| Crystal | Space group | Case | Method | Remark | Result |
|---|---|---|---|---|---|
| Hf$_2$ZrRh | P4/mmm | -0.8% uniaxial deformation along [110] | r2SCAN | - | density of states within about 0.2 eV of the Fermi level 0.867 states/eV per atom; mean Fermi velocity 3.624 10⁵ m/s; energy relative to the unstrained cell 0.504 meV/atom; uniaxial stress, positive in tension -1.034 GPa |
| ZrAl$_2$Si | I-4m2 | - | r2SCAN | - | density of states within about 0.2 eV of the Fermi level 0.210 states/eV per atom; mean Fermi velocity 4.183 10⁵ m/s; Drude plasma energy (mean over directions) 2.726 eV; Drude plasma energy (in the basal plane) 2.982 eV; Drude plasma energy (along c) 2.124 eV; resistivity times mean free path, ρλ (mean over directions) 34.05 10⁻¹⁶ Ω m² |
| Cu$_2$HgPbS$_4$ | I-42m | - | v2-sregTM | - | density of states within about 0.2 eV of the Fermi level 0.268 states/eV per atom |
| La$_2$AuCu | P4/mmm | - | PBEsol | - | density of states within about 0.2 eV of the Fermi level 0.968 states/eV per atom; mean Fermi velocity 4.084 10⁵ m/s; shear modulus (Hill average) 19.59 GPa; Young's modulus (Hill average) 53.35 GPa; elastic constant C11 92.25 GPa; elastic constant C12 55.42 GPa |
| RbLiZnF6 | P312 | +1.5% uniaxial strain along [0001] | PBEsol | doubtful: the average over energy may be far from the value at the Fermi level itself, and can even change the other way | density of states within about 0.2 eV of the Fermi level 1.233 states/eV per atom |
| La$_2$NCl | R-3m | in the La$_2$CCl lattice | AM05 | - | density of states within about 0.2 eV of the Fermi level 0.307 states/eV per atom; mean Fermi velocity 3.650 10⁵ m/s |
| MoNiGe$_2$ | P4mm | - | LDA | - | density of states within about 0.2 eV of the Fermi level 0.628 states/eV per atom; mean Fermi velocity 3.760 10⁵ m/s |
| Sn$_2$AsSe | R-3m | - | LDA | - | density of states within about 0.2 eV of the Fermi level 0.537 states/eV per atom; mean Fermi velocity 7.025 10⁵ m/s |
| NiAgCu$_2$ | I-4m2 | - | HISS | - | density of states within about 0.2 eV of the Fermi level 0.271 states/eV per atom; mean Fermi velocity 10.09 10⁵ m/s |
| PdNi$_2$Sn$_4$ | R-3m | P = 12 GPa | HSE12 | - | density of states within about 0.2 eV of the Fermi level 0.228 states/eV per atom |
| VAu$_4$ | I4/mmm | -3% equibiaxial strain in (001) | HSE03 | - | density of states within about 0.2 eV of the Fermi level 0.477 states/eV per atom; mean in-plane stress, positive in tension -4.289 GPa |
| Cu3Co | Pmmm | - | rVV10 | - | density of states within about 0.2 eV of the Fermi level 0.887 states/eV per atom; mean Fermi velocity 2.885 10⁵ m/s; spin polarisation near the Fermi level -63.68 %; largest spin moment on one atom 1.500 μB |
| TiNbMoCu | F-43m | - | SCAN | - | density of states within about 0.2 eV of the Fermi level 0.906 states/eV per atom; mean Fermi velocity 3.525 10⁵ m/s |
| HfZrS3Te | P3m1 | - | HSE06 | - | density of states within about 0.2 eV of the Fermi level 0.167 states/eV per atom |
| Hf$_2$RuCu | P4/mmm | - | HSE06 | - | density of states within about 0.2 eV of the Fermi level 0.539 states/eV per atom; mean Fermi velocity 3.942 10⁵ m/s |
| SrCu$_3$Si$_2$ | P6/mmm | - | optB88-vdW | - | density of states within about 0.2 eV of the Fermi level 0.412 states/eV per atom |